crystal & symmetry & theory & remark & result \\
\hline
MgCdSi2Sb3As & P1 & HSE06 & - & highest Gamma-point phonon wavenumber of the calculated cell 365.1 cm⁻¹; ΔH_mix relative to MgCdSi2As4 (I-4) and MgCdSi2Sb4 (I-4) 11.81 meV per atom \\
ordered MgTe0.5S0.5 & Cm & PET-MAD-S 1.6 (machine-learned potential) & - & highest Gamma-point phonon wavenumber of the calculated cell 333.5 cm⁻¹; ΔH_mix relative to MgTe (P63mc) and MgS (P63mc) 52.39 meV per atom \\
sodium tetrafluoroaurate & I4/mcm & PBEsol & - & highest Gamma-point phonon wavenumber of the calculated cell 572.6 cm⁻¹ \\
CdS & P3221 & r²SCAN+rVV10 & doubtful & highest Gamma-point phonon wavenumber of the calculated cell 281.5 cm⁻¹ \\
MgRhN & P42/mmc & PET-MAD-S 1.6 (machine-learned potential) & - & highest Gamma-point phonon wavenumber of the calculated cell 931.0 cm⁻¹ \\
Cd3Hg3Se2Te3S & Cm & r2SCAN & - & highest Gamma-point phonon wavenumber of the calculated cell 231.6 cm⁻¹; ΔH_mix relative to Cd3Hg3Se2Te4 (Cm) and Cd3Hg3Se2S4 (Cm) 10.74 meV per atom \\
ordered Ba0.5Sr0.25Ca0.25O2 & Immm & r2SCAN & - & highest Gamma-point phonon wavenumber of the calculated cell 931.1 cm⁻¹ \\
ordered La2S2Te0.5Se0.5 & C2/m & AM05 & - & highest Gamma-point phonon wavenumber of the calculated cell 291.6 cm⁻¹; ΔH_mix relative to La2S2Te (Immm) and La2S2Se (Immm) 8.418 meV per atom \\